Compound & Symmetry & Case & Method & Computed gap between filled and empty levels [eV] & Largest spin moment on one atom [μB] \\
\hline
ordered Rb0.5Na0.5MgBi & P4mm, tetragonal & V_Na^0 center, 24-atom cell & DD-r2SCANH & 0.000 & 0.119 \\